## CaCu2O4Si (I-42m)
evGW0@r2SCAN results
remark: doubtful: differences from other cells or methods may come from unequal k-meshes, smearings or other settings
theoretical band gap: 2.04 eV

## GeNaSb (P3m1)
DFT (PBEsol) results
volume: 27.4 Å3/atom

## MgSe3Zn2 (I-4m2), ε_biax = -2% in the (001) plane
WC results
volume: 23.2 Å3/atom

## Al3Ga4NP6 (R3m)
DFT (r2SCAN) results
volume: 18.9 Å3/atom

## Ag3HfNaSe4 (P-43m)
DFT-LDA results
electron band mass: 0.23 m_0

## ordered CdSnAs0.5Sb1.5 (C2), uniaxial strain ∥ [100]: -1.5%
DFT (r2SCAN) results
E(ε) − E(0): 1.131 meV per atom
uniaxial stress (+ tensile, − compressive): -0.723 GPa

## cadmium cyanamide (CdCN2) (R-3m)
r2SCAN+D3(BJ)-ATM results
static dielectric constant ε0: 10.8

## AlAsNTl (R3m)
DFT (r2SCAN) results
softest optical mode frequency at q = 0 (negative if unstable): 21.57 1/cm